Compound	Symmetry	Case	Functional	Result
Sr4V3O10	I4/mmm	+1% biaxial strain in the (001) plane	GGA-PBE	lattice constant a 3.889 Å; lattice constant c 28.01 Å; density 5.201 g/cm³; mean distance to the nearest neighbour 2.099 Å; shortest distance from O to its first shell of neighbours 1.918 Å; longest distance from O to its first shell of neighbours 1.966 Å
Hf3Ta3BC5	Cm, #8	-	GGA-PBEsol	lattice constant a 13.98 Å; lattice constant b 3.205 Å; lattice constant c 6.434 Å; density 13.60 g/cm³; mean distance to the nearest neighbour 2.242 Å; β of the conventional cell 103.3 °